Simulation summary

Compound & System & Theory & Remark & Harmonic free energy of adsorption at 10 Pa and 200 °C [eV] & Harmonic free energy of adsorption at 10 Pa and 300 °C [eV] & Harmonic free energy of adsorption at 10 Pa and 400 °C [eV] \\
\hline
Ru(chd)(CO)3 adsorbed on Ru(10-15) & chd: 1,3-cyclohexadiene & RPBE//rev-vdW-DF2 & the same calculation in rev-vdW-DF2 missed its lab check on binding energies; some starts fell apart, so it may be short-lived & 0.26 & 0.61 & 0.95 \\
BF3 adsorbed on Mo(321) & - & rev-vdW-DF2 & this method missed its lab check on binding energies & 0.40 & 0.64 & 0.87 \\